Calculated properties

r2SCAN+rVV10 gives RaAgAs (#194) a computed electronic band gap of 0.08 eV. r2SCAN+rVV10 predicts that GdSeCl (#59) has a ΔH<sub>f</sub> of -2.36 eV/atom. r²SCAN gives TlCu5Se3 (P42/mnm) a computed smallest direct gap of 0.13 eV. learned potential, on a structure that it relaxed and DFT didn't predicts that the (110) facet of RhPdIn<sub>2</sub> (#225) has a MLIP adsorption energy of C (MLIP-relaxed structure, no DFT relaxation) of 3.57 eV, an adsorption energy of CH<sub>3</sub> predicted by a machine-learned interatomic potential on its own optimized structure, with no DFT optimization of 0.90 eV and an adsorption energy difference (C minus CH<sub>3</sub>) from a machine-learning interatomic potential at its own optimized geometry without DFT reoptimization of 2.67 eV. Quantum ESPRESSO (PBE, unrelaxed) gives crystalline TiRe (B<sub>2</sub>) at Re-richness level 0.1 a percentage of exposed {100} facets of 85.1 % and an averaged work function of 3.67 eV. r2SCAN+rVV10 predicts that beryllium dihydroxide (#5) has a magnetic moment of 0.00 μB per atom. r²SCAN predicts that ZrTcP (P-62m) has a ΔH<sub>f</sub> of -1.17 eV/atom. r2SCAN+rVV10 gives Ba<sub>2</sub>Sr<sub>2</sub>Mo<sub>3</sub>O<sub>10</sub> (#139) a magnetic moment of 0.00 μB per atom. r2SCAN+rVV10 gives the (001) surface of ThNBr (P4/nmm) a depth of the valence band maximum below the vacuum level in semilocal DFT of 6.08 eV and an EA (semi-local DFT) of 3.32 eV. r²SCAN gives BaPt<sub>2</sub>B<sub>2</sub>C (#139) a mass density of 10.91 g/cc, a cohesive energy of 6.01 eV/atom and a D(E<sub>F</sub>) of 0.14 per eV per atom. r²SCAN gives Ba<sub>3</sub>Gd<sub>2</sub>Lu<sub>2</sub>O<sub>9</sub> (#146) a computed smallest direct gap of 3.67 eV. r2SCAN+rVV10 predicts that SrThI<sub>6</sub> (#163) has a magnetic moment of 0.00 μB per atom.